Simulation summary

DFT (r2SCAN) run on Co₇₃Zr₁₅B₁₂ amorphous alloy (remark: a learned potential made the glass) finished: constant-volume specific heat (harmonic approximation, 500 K) = 0.412 kJ/(kg K), constant-volume specific heat (harmonic approximation, 600 K) = 0.417 kJ/(kg K)
DFT (r2SCAN) run on amorphous Zr62Ti38 oxide (remark: a learned potential made the glass) finished: static relative permittivity ε_r = 25.133